L12 Pd3V, substitutional Cd impurity at the vanadium site, 1 in 8 by HSE06 hybrid DFT (remark: doubtful: it includes the strain energy of another functional's geometry) → energy of substitution -0.05 eV
Ni3PtCa2 [#166], substitutional Ti impurity at the Ca site, 1 in 8 by r2SCAN meta-GGA → average DOS within approximately ±0.4 eV of the Fermi level 0.790 states/eV per atom
Mo6NbTi [#123], neutral vacancy on the Ti sublattice, 32-atom cell by r2SCAN meta-GGA → average displacement of first-nearest-neighbor atoms away from the defect site -0.054 Å, maximum host-atom displacement Δr_max 0.054 Å
Rb2Li2STe [P4mm] by r2SCAN meta-GGA → theoretical bandgap 2.86 eV
1T-platinum diselenide, substitutional Li impurity at the Pt site, 1 in 9 by optPBE-vdW → energy of substitution 0.06 eV
Ge2SnF8, neutral vacancy on the F sublattice (site 1 of 3) in a sheet, 33-atom cell by DFT (PBEsol) (remark: doubtful) → ionization energy 5.49 eV
GaCoFeRu [#216] by optPBE-vdW → elastic stiffness c44 111.7 GPa, maximum local spin moment 2.761 Bohr magnetons, Poisson's ratio (Voigt–Reuss–Hill average) 0.324
ordered Ga0.6Al0.4P0.2As0.8 [#1], neutral vacancy on the Al sublattice (next to 4 As), 30-atom cell by DFT-LDA → total spin magnetic moment of the cell 0.979 Bohr magnetons, maximum local spin moment 0.189 Bohr magnetons